DFT results

## Pt4SSe7 [Pm, no. 6]
LDA results
DOS within ~0.4 eV of E_F: 0.262 states/eV per atom

## hafnium tantalum titanium selenide (Hf2Ta2TiSe10) [P3m1, no. 156], neutral selenium monovacancy (VSe) (site 9 of 10), 45-site supercell, all Δμ = 0 relative to the elemental phases
PET-OMat-S (machine-learned potential) results
remark: doubtful: it includes the strain energy of another functional's geometry
defect formation enthalpy ΔH_f: 2.4 eV